Computed values

Calculations on a regular Hf–O bond near the interface of orthorhombic-phase HfO₂(100) on amorphous SiO₂ (0.6 Å into the orthorhombic HfO2 from interface 1, total charge 0, reaction: Hf-O + H2O → Hf-OH + H-O) with r²SCAN (remark: one path at one site in one model; a route with other bond changes is lower; not checked against measurements) yield a saddle-point energy relative to the neutral site and H₂O at infinite separation of 0.26 eV.